First-principles data

Compound; Symmetry; System; Theory; Remark; Formation energy per atom [eV per atom]
CdBe4STe4; Imm2; -; PBE; -; -0.45
Hf3GeSi2N8; Pm; -; RPBE; doubtful: it includes the strain energy of another functional's geometry; -0.68
NaCsTe; P4/nmm; -; LDA; -; -0.84
Zn4ReGa; F-43m; -; PBE; -; 0.25
Ge2BiSbS5; R3m; -; LDA; -; -0.30
HgPtO2; R-3m; -; PBE; -; -0.02
MnPtNi2; Cmmm; -; PBEsol; not the ground state; -0.10
Co5Ag2Cu; P3m1; -; PBEsol; -; 0.26
Fe2Pt3Pd3; P4mm; -; PET-OMat-S (machine-learned potential); -; -0.16
SrMgNi4O8; I-4m2; spins ferromagnetic; AM05; doubtful: it includes the strain energy of another functional's geometry; -1.24
Ni8GeSi7; Cm; -; r²SCAN; doubtful: it includes the strain energy of another functional's geometry; -0.44
MoW6Co; P-6m2; -; PBE; doubtful: it includes the strain energy of another functional's geometry; 0.46